Calculated properties

With PET-OMat-S (machine-learned potential), we obtain for W2TaCN2 (space group Amm2) a volume of 11 A^3/atom. Calculations on BaTe2 (space group I4/mcm) with PBE yield a volume of 40 A^3/atom. With LDA, we obtain for Ga4TeSeS2 (space group P3m1) a volume of 23 A^3/atom. With PBEsol, we obtain for CaScGa8 (space group C2/m) a volume of 19 A^3/atom.